1. antifluorite K2ReCl6 (No. 225): DFT-PBE (remark: not the ground state) lattice constant a 10.07 Å, crystallographic density D_x 3.107 g/cm³, average nearest-neighbor distance 2.638 Å; vs experiment: a = 9.795 Å (K2PtCl6 type), density = 3.34 g/cm³ (298 K)